DFT results

monoclinic Ba$_2$Ag$_5$BiS$_6$ (C2/m), substitutional selenium on the sulfur site (SeS) (next to 1 Ag, 3 Ba and 2 Bi), sublattice concentration 1/18
functional: AM05
calculated widest band gap in the vicinity of the Fermi level: 1.201 eV
calculated energy of the lowest unoccupied state relative to the highest occupied state: 1.201 eV

monoclinic Sn$_2$GeSi (Pm), (010)-oriented surface, 6.4 Å slab, dangling bonds saturated with H
functional: DFT-HSE06
calculated band gap E$_g$: 2.37 eV

tetragonal Ti$_4$N$_3$ (I4/mmm)
functional: MS-B86bl
remark: doubtful: it includes the strain energy of another functional's geometry
enthalpy of formation: -1.48 eV per atom

orthorhombic MnPt$_3$O$_6$ (Cmmm), neutral native oxygen interstitial (O$_{\mathrm{i}}$), 30 atoms per supercell
functional: PBEsol+DMFT
remark: not the ground state
max. long-lived d moment (PM state): 4.824 μB
largest instantaneous d-shell moment m$_{inst}$: 4.842 μB